DFT results

Within TASK, an O vacancy near the interface of SiO2 on 4H-SiC(1-100) (4.4 Å into the amorphous SiO2 from interface 1, at a site bonded to 2 Si) (remark: one site in one model; a metastable level in HSE06; the same calculation in HSE06 missed its lab check) is found to have a thermodynamic charge-state transition energy (+2/+1) measured from the valence band top of 4H-SiC of 0.85 eV.